{"compound": "barium iron tantalate", "space_group": "#225", "system": "300 K", "method": "r²SCAN+U", "median free path ℓ of the phonons that carry heat [nm]": 16, "median heat-carrier speed [km s⁻¹]": 2.9, "median lifetime of heat-carrying phonons [ps]": 7.1}
{"compound": "apatite-type NaSr3Gd(PO4)3F", "system": "600 K", "method": "r2SCAN", "median free path ℓ of the phonons that carry heat [nm]": 6.1, "median heat-carrier speed [km s⁻¹]": 2.6, "median lifetime of heat-carrying phonons [ps]": 2.0}
{"compound": "calcium-ferrite-type CaGa2O4", "space_group": "#62", "system": "600 K", "method": "r2SCAN", "median free path ℓ of the phonons that carry heat [nm]": 9.5, "median heat-carrier speed [km s⁻¹]": 3.8, "median lifetime of heat-carrying phonons [ps]": 2.4}
{"compound": "RbGdTe4", "space_group": "P4/nbm", "system": "at 300 K", "method": "r²SCAN+rVV10", "median free path ℓ of the phonons that carry heat [nm]": 19, "median heat-carrier speed [km s⁻¹]": 1.7, "median lifetime of heat-carrying phonons [ps]": 10}
{"compound": "LaSc3S6", "space_group": "P21/m", "system": "at 300 K", "method": "r2SCAN", "median free path ℓ of the phonons that carry heat [nm]": 22, "median heat-carrier speed [km s⁻¹]": 2.8, "median lifetime of heat-carrying phonons [ps]": 7.6}
{"compound": "BaZn(SO4)2", "space_group": "P-3", "system": "at 300 K", "method": "r2SCAN", "median free path ℓ of the phonons that carry heat [nm]": 10, "median heat-carrier speed [km s⁻¹]": 2.4, "median lifetime of heat-carrying phonons [ps]": 3.5}
{"compound": "ordered Mg0.75Zn0.25O", "space_group": "#166", "system": "300 K", "method": "r2SCAN", "median free path ℓ of the phonons that carry heat [nm]": 12, "median heat-carrier speed [km s⁻¹]": 4.2, "median lifetime of heat-carrying phonons [ps]": 2.9}
{"compound": "Ga2Al2GeO8", "space_group": "#12", "system": "300 K", "method": "r2SCAN", "median free path ℓ of the phonons that carry heat [nm]": 79, "median heat-carrier speed [km s⁻¹]": 4.1, "median lifetime of heat-carrying phonons [ps]": 17}
{"compound": "Ca2MgPtO6", "space_group": "#14", "system": "600 K", "method": "r2SCAN", "median free path ℓ of the phonons that carry heat [nm]": 14, "median heat-carrier speed [km s⁻¹]": 3.2, "median lifetime of heat-carrying phonons [ps]": 4.0}
{"compound": "InGaAsP", "space_group": "R3m", "system": "at 300 K", "method": "r²SCAN+rVV10", "median free path ℓ of the phonons that carry heat [nm]": 240, "median heat-carrier speed [km s⁻¹]": 2.5, "median lifetime of heat-carrying phonons [ps]": 110}
{"compound": "Ba2Zr3O8", "space_group": "#12", "system": "300 K", "method": "r2SCAN", "median free path ℓ of the phonons that carry heat [nm]": 45, "median heat-carrier speed [km s⁻¹]": 2.7, "median lifetime of heat-carrying phonons [ps]": 15}
{"compound": "Mn5CrO8", "space_group": "C2/m", "system": "at 600 K", "method": "r²SCAN+U", "median free path ℓ of the phonons that carry heat [nm]": 26, "median heat-carrier speed [km s⁻¹]": 3.4, "median lifetime of heat-carrying phonons [ps]": 6.7}
{"compound": "magnesium metaborate", "space_group": "#15", "system": "600 K", "method": "r2SCAN", "median free path ℓ of the phonons that carry heat [nm]": 10, "median heat-carrier speed [km s⁻¹]": 5.2, "median lifetime of heat-carrying phonons [ps]": 1.8}
{"compound": "CuMnCr4S8", "space_group": "#216", "system": "300 K", "method": "r2SCAN", "median free path ℓ of the phonons that carry heat [nm]": 120, "median heat-carrier speed [km s⁻¹]": 2.9, "median lifetime of heat-carrying phonons [ps]": 34}
{"compound": "YVS3", "space_group": "#62", "system": "300 K", "method": "r2SCAN", "median free path ℓ of the phonons that carry heat [nm]": 23, "median heat-carrier speed [km s⁻¹]": 2.7, "median lifetime of heat-carrying phonons [ps]": 7.4}
{"compound": "Mg2HfZrN4", "space_group": "#10", "system": "300 K", "method": "r2SCAN", "median free path ℓ of the phonons that carry heat [nm]": 45, "median heat-carrier speed [km s⁻¹]": 4.0, "median lifetime of heat-carrying phonons [ps]": 10}
{"compound": "Cu2ZnO4", "space_group": "I41/amd", "system": "at 600 K", "method": "r2SCAN", "median free path ℓ of the phonons that carry heat [nm]": 21, "median heat-carrier speed [km s⁻¹]": 3.5, "median lifetime of heat-carrying phonons [ps]": 6.4}
{"compound": "Ta2FePtSn2", "space_group": "#122", "system": "600 K", "method": "r2SCAN", "median free path ℓ of the phonons that carry heat [nm]": 36, "median heat-carrier speed [km s⁻¹]": 2.4, "median lifetime of heat-carrying phonons [ps]": 13}
{"compound": "Na2Cu3Ge4O12", "space_group": "P-1", "system": "at 300 K", "method": "r2SCAN", "median free path ℓ of the phonons that carry heat [nm]": 18, "median heat-carrier speed [km s⁻¹]": 2.5, "median lifetime of heat-carrying phonons [ps]": 7.0}
{"compound": "NiFeTeO6", "space_group": "P42nm", "system": "at 300 K", "method": "r²SCAN+U", "median free path ℓ of the phonons that carry heat [nm]": 39, "median heat-carrier speed [km s⁻¹]": 3.5, "median lifetime of heat-carrying phonons [ps]": 9.7}
{"compound": "CuGa3P2Se2", "space_group": "P-4m2", "system": "at 600 K", "method": "r2SCAN", "median free path ℓ of the phonons that carry heat [nm]": 71, "median heat-carrier speed [km s⁻¹]": 2.5, "median lifetime of heat-carrying phonons [ps]": 20}
{"compound": "Cs3Nb2Br9", "space_group": "#194", "system": "300 K", "method": "r²SCAN+rVV10", "median free path ℓ of the phonons that carry heat [nm]": 12, "median heat-carrier speed [km s⁻¹]": 1.3, "median lifetime of heat-carrying phonons [ps]": 7.5}
{"compound": "Ru5Si3", "space_group": "#55", "system": "300 K", "method": "r2SCAN", "median free path ℓ of the phonons that carry heat [nm]": 27, "median heat-carrier speed [km s⁻¹]": 3.4, "median lifetime of heat-carrying phonons [ps]": 7.3}
{"compound": "cesium tetrathioantimonate", "space_group": "#62", "system": "300 K", "method": "r²SCAN+rVV10", "median free path ℓ of the phonons that carry heat [nm]": 5.2, "median heat-carrier speed [km s⁻¹]": 1.2, "median lifetime of heat-carrying phonons [ps]": 4.6}